DFT-r2SCAN gives hexagonal ZrO (+1.6% axial strain along [1-100] at fixed cross-section) (remark: without LO-TO splitting) a highest zone-center phonon frequency of 511 cm-1.
DFT-PBEsol predicts that ErCu4Zn [F-43m] (fixed ScCu4Zn cell) has a net magnetic moment of 0.44 μB/atom.
DFT-r2SCAN gives Ag2HgGeTe4 [I-4] (-0.75% biaxial strain in the (001) plane) a strain normal to the (001) plane of 1.056 %.
PET-OMat-S (machine-learned potential) gives SrAg2Te2 [P-3m1] a volume of 29.9 Å³/atom.
DFT-r2SCAN gives V2MoRu [P4/mmm] a density of 8.979 g/cm³, a mean distance to the nearest neighbour of 2.618 Å, a lattice constant a of 4.280 Å, a lattice constant c of 3.018 Å and a mean distance from the V site to its 8 nearest neighbours of 2.618 Å.
PET-OMat-S (machine-learned potential) gives Ba3La [Fm-3m] a lowest optical phonon at the zone centre (negative if imaginary) of 53.17 cm⁻¹.
PBEsol+DMFT predicts that L12 PtNi3 [Pm-3m] has a largest lasting moment of a d shell in the paramagnet of 0.324 μB, a largest instantaneous moment of a d shell of 1.056 μB and a mass enhancement of the quasiparticles of 2.003.
DFT-PBEsol gives RuCu3 [Cmmm] a phonon-limited resistivity at 300 K of 6.3 μΩ cm.
DFT-r2SCAN predicts that Al4NAs2P [R3m] has a formation energy of -0.59 eV/atom.
DFT-r2SCAN gives MgTiZnGa [Pmmm] an electron-phonon coupling constant λ of 0.194 and an electrons' mean free path at 300 K of 11.43 nm.
MACE-MPA-0 (machine-learned potential) predicts that PdCu4 [I4/m] (+2.25% uniaxial strain along [001], other dimensions held) (remark: without LO-TO splitting) has a highest zone-center phonon frequency of 196 cm-1.
DFT-r2SCAN gives Ba2P [I4/mmm] (fixed Ba2As cell) (remark: without LO-TO splitting) a highest zone-center phonon frequency of 201 cm-1.
DFT-HSE06 gives TiNb5 [Cmmm] a density of states within about 0.2 eV of the Fermi level of 1.101 states/eV per atom, a shear modulus (Hill average) of 39.62 GPa, a Young's modulus (Hill average) of 110.3 GPa, a Poisson's ratio (Hill average) of 0.392, a longitudinal speed of sound in a polycrystal of 5.264 km/s and a transverse speed of sound in a polycrystal of 2.223 km/s.
DFT (LDA) predicts that Ba2CoAuN [P4/mmm] (under an applied pressure of 1.5 GPa) has a volume of 21.4 Å³/atom.
DFT-PBEsol predicts that Cd2HgSeTe2 [Cm] (remark: without LO-TO splitting) has a highest zone-center phonon frequency of 176 cm-1.
HSEsol predicts that Hg4ZnS3Se2 [R3m] has a volume of 25.1 Å³/atom.